DFT (PBEsol) gives CrMnAs2 in Pmn21 (+1% biaxial strain in the (100) plane) an a-axis length of 3.210 Å, a unit cell dimension b of 5.618 Å, a unit cell dimension c of 6.171 Å, a crystal density of 7.663 g/cm³, a mean nearest-neighbour (NN) spacing of 2.369 Å and a d$_{min}$(Cr–first shell) of 2.369 Å.
hybrid DFT (HSE06) predicts that B3 beryllium monosulfide has an a-axis length of 4.851 Å, a crystal density of 2.390 g/cm³, a mean nearest-neighbour (NN) spacing of 2.101 Å, a d$_{min}$(S–first shell) of 2.101 Å and a longest center-to-vertex distance in the S coordination polyhedron of 2.101 Å. Experimentally, it has a = 4.865 Å (sphalerite, 298 K) and a density of 2.36 g/cm³ (cubic, 298 K).
hybrid DFT (HSE06) gives In$_4$Al$_2$P$_5$As in P3m1, No. 156 (biaxially strained by -0.8% in the (0001) plane) an a-axis length of 4.057 Å, a unit cell dimension c of 20.19 Å, a crystal density of 4.287 g/cm³, a mean nearest-neighbour (NN) spacing of 2.467 Å, a d$_{min}$(In–first shell) of 2.516 Å and a longest center-to-vertex distance in the In coordination polyhedron of 2.561 Å.
DFT (r2SCAN) predicts that Tl₂WBr₆ in #225 (-3% (111) biaxial strain) has an a-axis length of 10.21 Å, a crystal density of 6.704 g/cm³, a mean nearest-neighbour (NN) spacing of 2.739 Å, a d$_{min}$(W–first shell) of 2.508 Å, a longest center-to-vertex distance in the W coordination polyhedron of 2.508 Å and a strain along the (111) plane normal of 2.089 %.